With PBEsol, we obtain for Sr<sub>3</sub>Ga<sub>3</sub>Si<sub>2</sub>GeH<sub>3</sub> (R3) a G<sub>H</sub> of 44.29 GPa, a Hill Young's modulus E<sub>H</sub> of 104.5 GPa, a largest normal-mode wavenumber at the simulation cell's Brillouin-zone center of 1124 cm^-1, an energy of mixing ΔE<sub>mix</sub> (reference states: SrGaGeH and SrGaSiH, both in space group P3m1) of 0.053 meV per atom, a ν (Hill average) of 0.180 and a speed of sound (longitudinal, polycrystalline) of 4.981 km s⁻¹. Calculations on Li2AgIn (F-43m) with PBEsol yield a stiffness matrix element C44 of 41.26 GPa and a ν (Hill average) of 0.317.